DFT results

PBE+D3(BJ) predicts that trigonal Ti$_{2}$W$_{2}$S$_{3}$Se$_{5}$ [P3m1, no. 156] has a mean density of states in a window of roughly ±0.4 eV centred on E$_{F}$ of 0.292 states/eV per atom.

DFT-PBEsol gives Pd2Ni2SiGe3 [Pm] (-2% biaxial strain in the (001) plane) a mean density of states in a window of roughly ±0.2 eV centred on E$_{F}$ of 0.333 states/eV per atom, an elastic strain energy of 7.801 meV atom⁻¹ and an average in-plane stress (σ$_{xx}$ + σ$_{yy}$)/2 (tensile > 0) of -4.396 GPa.

DFT-PBE predicts that AlIn [P4/mmm] (+1.5% uniaxial strain along [001]) has an average volume per atom of 22 Å^3/atom.

DFT-r2SCAN predicts that rhombohedral B$_{13}$P$_{2}$ [R-3m, no. 166] (at a pressure of 8 GPa) has an average volume per atom of 9 Å^3/atom.